* CsCrF4 (P-62m): r²SCAN+U electrons per atom (filled shells, Cs 5p) 6.0, band centre from the valence band top (filled shells, Cs 5p) -6.10 eV, electrons per atom (filled shells, Cr 3d) 3.9, band centre from the valence band top (filled shells, Cr 3d) -2.14 eV, electrons per atom (filled shells, F 2p) 5.7, band centre from the valence band top (filled shells, F 2p) -3.55 eV
* TaPd4Pt4 (I4/mmm): r²SCAN electrons per atom (filled shells, Ta 5d) 3.6, band centre from the Fermi level (filled shells, Ta 5d) -3.82 eV, electrons per atom (filled shells, Pd 4d) 9.2, band centre from the Fermi level (filled shells, Pd 4d) -2.91 eV, electrons per atom (filled shells, Pt 5d) 9.0, band centre from the Fermi level (filled shells, Pt 5d) -3.40 eV
* FeI3Cl4 (Imm2): r²SCAN+U+rVV10 electrons per atom (filled shells, Fe 3d) 5.8, band centre from the valence band top (filled shells, Fe 3d) -5.92 eV, electrons per atom (filled shells, I 5p) 4.8, band centre from the valence band top (filled shells, I 5p) -2.09 eV, electrons per atom (filled shells, Cl 3p) 5.5, band centre from the valence band top (filled shells, Cl 3p) -2.21 eV
* Ba4In2Te2Se5 (P4/mbm): r²SCAN+rVV10 electrons per atom (filled shells, Ba 5p) 6.0, band centre from the valence band top (filled shells, Ba 5p) -12.57 eV, electrons per atom (filled shells, In 5s) 1.0, band centre from the valence band top (filled shells, In 5s) -5.92 eV, electrons per atom (filled shells, In 5p) 1.7, electrons per atom (filled shells, Te 5s) 1.8
* Zr2WO4(PO4)2 (Pbcn): r²SCAN electrons per atom (filled shells, O 2p) 4.9, band centre from the valence band top (filled shells, O 2p) -2.50 eV
* Ba2HfIrO6 (Fm-3m): r²SCAN electrons per atom (filled shells, O 2p) 5.0, band centre from the Fermi level (filled shells, O 2p) -3.82 eV
* Ag2CuNpO6 (C2/m): r²SCAN+U electrons per atom (filled shells, Np 5f) 3.6, band centre from the Fermi level (filled shells, Np 5f) -2.75 eV, electrons per atom (filled shells, O 2p) 4.6, band centre from the Fermi level (filled shells, O 2p) -3.42 eV
* Ba2Rh3IrO12 (R3m): r²SCAN electrons per atom (filled shells, O 2p) 4.9, band centre from the Fermi level (filled shells, O 2p) -3.39 eV
* Ba(NO2)2·H2O (P65): r²SCAN electrons per atom (filled shells, Ba 5p) 6.0, band centre from the valence band top (filled shells, Ba 5p) -10.84 eV, electrons per atom (filled shells, N 2p) 2.5, band centre from the valence band top (filled shells, N 2p) -5.94 eV, electrons per atom (filled shells, H 1s) 0.4, band centre from the valence band top (filled shells, H 1s) -7.41 eV
* LiCeOSe (P4/nmm): r²SCAN electrons per atom (filled shells, Ce 5d) 1.2, band centre from the valence band top (filled shells, Ce 5d) -4.91 eV, electrons per atom (filled shells, Ce 4f) 1.2, band centre from the valence band top (filled shells, Ce 4f) -0.51 eV, electrons per atom (filled shells, O 2p) 4.7, band centre from the valence band top (filled shells, O 2p) -4.78 eV
* Ag3Se2 (C2/m): r²SCAN electrons per atom (filled shells, Ag 4d) 9.8, band centre from the Fermi level (filled shells, Ag 4d) -4.08 eV, electrons per atom (filled shells, Se 4p) 4.8, band centre from the Fermi level (filled shells, Se 4p) -2.93 eV
* half-Heusler YNiSb: r²SCAN electrons per atom (filled shells, Sb 5p) 3.8, band centre from the valence band top (filled shells, Sb 5p) -3.26 eV
* Mg3RhPt2 (P4/mmm): r²SCAN electrons per atom (filled shells, Rh 4d) 8.9, band centre from the Fermi level (filled shells, Rh 4d) -1.84 eV, electrons per atom (filled shells, Pt 5d) 9.4, band centre from the Fermi level (filled shells, Pt 5d) -3.30 eV
* TiPd5In2 (I4/mmm): r²SCAN electrons per atom (filled shells, Ti 3d) 2.6, band centre from the Fermi level (filled shells, Ti 3d) -2.53 eV, electrons per atom (filled shells, Pd 4d) 9.3, band centre from the Fermi level (filled shells, Pd 4d) -3.36 eV, electrons per atom (filled shells, In 5s) 1.0, band centre from the Fermi level (filled shells, In 5s) -6.75 eV
* Pb3SnTe4 (P4/mmm): r²SCAN+rVV10 electrons per atom (filled shells, Pb 6s) 1.9, band centre from the valence band top (filled shells, Pb 6s) -8.07 eV, electrons per atom (filled shells, Pb 6p) 1.8, electrons per atom (filled shells, Sn 5s) 1.9, band centre from the valence band top (filled shells, Sn 5s) -6.32 eV, electrons per atom (filled shells, Sn 5p) 1.9
* HfRhSn (P-62c): r²SCAN electrons per atom (filled shells, Sn 5p) 2.9, band centre from the Fermi level (filled shells, Sn 5p) -3.62 eV
* Cu7Sn (Fm-3m): r²SCAN electrons per atom (filled shells, Cu 3d) 9.8, band centre from the Fermi level (filled shells, Cu 3d) -3.21 eV, electrons per atom (filled shells, Sn 5s) 1.5, band centre from the Fermi level (filled shells, Sn 5s) -8.70 eV, electrons per atom (filled shells, Sn 5p) 3.4, band centre from the Fermi level (filled shells, Sn 5p) -4.61 eV
* La2Pt4GaSb3 (P-4m2): r²SCAN electrons per atom (filled shells, Ga 4s) 1.3, band centre from the Fermi level (filled shells, Ga 4s) -6.64 eV, electrons per atom (filled shells, Ga 4p) 2.2, band centre from the Fermi level (filled shells, Ga 4p) -3.32 eV, electrons per atom (filled shells, Sb 5s) 1.5, band centre from the Fermi level (filled shells, Sb 5s) -10.45 eV
* AgPdCrO4 (Imma): r²SCAN+U electrons per atom (filled shells, Ag 4d) 9.7, band centre from the valence band top (filled shells, Ag 4d) -1.98 eV, electrons per atom (filled shells, Pd 4d) 8.0, band centre from the valence band top (filled shells, Pd 4d) -3.97 eV, electrons per atom (filled shells, Cr 3d) 4.1, band centre from the valence band top (filled shells, Cr 3d) -2.35 eV
* Rb2SrSnO4 (I-4): r²SCAN electrons per atom (filled shells, O 2p) 5.2, band centre from the valence band top (filled shells, O 2p) -0.82 eV
* Ba2RhN (I-42d): r²SCAN+rVV10 electrons per atom (filled shells, Ba 5p) 6.0, band centre from the Fermi level (filled shells, Ba 5p) -13.93 eV, electrons per atom (filled shells, Rh 4d) 8.1, band centre from the Fermi level (filled shells, Rh 4d) -2.73 eV, electrons per atom (filled shells, N 2p) 4.3, band centre from the Fermi level (filled shells, N 2p) -3.98 eV
* AlGe (P-1): r²SCAN electrons per atom (filled shells, Al 3p) 1.8, band centre from the Fermi level (filled shells, Al 3p) -4.64 eV, electrons per atom (filled shells, Ge 4s) 1.3, band centre from the Fermi level (filled shells, Ge 4s) -9.01 eV, electrons per atom (filled shells, Ge 4p) 3.0, band centre from the Fermi level (filled shells, Ge 4p) -3.37 eV
* SrIrCu2 (R-3m): r²SCAN electrons per atom (filled shells, Ir 5d) 8.5, band centre from the Fermi level (filled shells, Ir 5d) -2.23 eV, electrons per atom (filled shells, Cu 3d) 9.7, band centre from the Fermi level (filled shells, Cu 3d) -3.16 eV
* Sr2Pd (C2/m): r²SCAN+rVV10 electrons per atom (filled shells, Pd 4d) 9.7, band centre from the Fermi level (filled shells, Pd 4d) -2.77 eV
* HfAgIn (Cmcm): r²SCAN electrons per atom (filled shells, Hf 5d) 3.2, band centre from the Fermi level (filled shells, Hf 5d) -2.01 eV, electrons per atom (filled shells, Ag 4d) 9.7, band centre from the Fermi level (filled shells, Ag 4d) -5.62 eV, electrons per atom (filled shells, In 5s) 1.1, band centre from the Fermi level (filled shells, In 5s) -6.42 eV
* LaNi2Ga2 (I4/mmm): r²SCAN electrons per atom (filled shells, Ga 4s) 1.2, band centre from the Fermi level (filled shells, Ga 4s) -6.54 eV, electrons per atom (filled shells, Ga 4p) 2.3, band centre from the Fermi level (filled shells, Ga 4p) -3.20 eV
* Y3Rh8Cu (R3m): r²SCAN electrons per atom (filled shells, Y 4d) 2.0, band centre from the Fermi level (filled shells, Y 4d) -2.49 eV, electrons per atom (filled shells, Rh 4d) 8.3, band centre from the Fermi level (filled shells, Rh 4d) -2.48 eV, electrons per atom (filled shells, Cu 3d) 9.8, band centre from the Fermi level (filled shells, Cu 3d) -2.14 eV
* FeTiTe2 (Pmna): r²SCAN+rVV10 electrons per atom (filled shells, Fe 3d) 6.7, band centre from the Fermi level (filled shells, Fe 3d) -2.85 eV, electrons per atom (filled shells, Ti 3d) 2.9, band centre from the Fermi level (filled shells, Ti 3d) -1.86 eV, electrons per atom (filled shells, Te 5s) 1.8, band centre from the Fermi level (filled shells, Te 5s) -11.64 eV
* Y3Mg3Rh2Al (P-62m): r²SCAN electrons per atom (filled shells, Y 4d) 2.1, band centre from the Fermi level (filled shells, Y 4d) -2.03 eV, electrons per atom (filled shells, Rh 4d) 8.6, band centre from the Fermi level (filled shells, Rh 4d) -2.23 eV, electrons per atom (filled shells, Al 3p) 3.3, band centre from the Fermi level (filled shells, Al 3p) -2.15 eV
* Ca3Ga4Ge4 (Immm): r²SCAN electrons per atom (filled shells, Ga 4s) 1.3, band centre from the Fermi level (filled shells, Ga 4s) -6.10 eV, electrons per atom (filled shells, Ga 4p) 2.1, band centre from the Fermi level (filled shells, Ga 4p) -4.27 eV, electrons per atom (filled shells, Ge 4s) 1.5, band centre from the Fermi level (filled shells, Ge 4s) -8.43 eV
* K2PbP2O7 (P-1): r²SCAN electrons per atom (filled shells, K 3p) 6.0, band centre from the valence band top (filled shells, K 3p) -11.52 eV, electrons per atom (filled shells, Pb 6s) 1.9, band centre from the valence band top (filled shells, Pb 6s) -4.91 eV, electrons per atom (filled shells, Pb 6p) 0.9, band centre from the valence band top (filled shells, Pb 6p) -3.50 eV
* La3Ga2 (C2/c): r²SCAN electrons per atom (filled shells, La 5d) 2.2, band centre from the Fermi level (filled shells, La 5d) -1.49 eV, electrons per atom (filled shells, La 4f) 0.1, band centre from the Fermi level (filled shells, La 4f) -0.91 eV, electrons per atom (filled shells, Ga 4s) 1.1, band centre from the Fermi level (filled shells, Ga 4s) -5.93 eV